[r²SCAN+rVV10] (101)-oriented alpha-cristobalite SiO2 with 4.9 Q3 Si-OH surface sites per nm², band of the C-H stretch of CH bonded to two C and Hf (5 modes per cell) at the reacting site after the step O-H* + HfCp(NMe2)3 → O-Hf(C5H5)(NMe2)2* + HNMe2, computational cell 1.6 nm² in area (remark: such values missed their lab check in r2SCAN+rVV10; the product may have lower forms): ω_harm (intensity-weighted mean) = 3226 cm-1, Morse-estimated fundamental ν_01 = 3102 cm-1, harmonic frequency with H replaced by D = 2396 cm-1
[r²SCAN+rVV10] H-terminated Si(110) (apart from the reaction site), gain peak (mostly the scissor of NH2 bonded to Si) in the infrared difference spectrum (after less before, reacting groups only, field normal to the surface, 20 cm-1 line width) of the step NH3(g) → NH2* + H* (at two bonded surface atoms (bare Si and bare Si)), computational cell 1.3 nm² in area (remark: the product may have lower forms): harmonic frequency ω = 1564 cm-1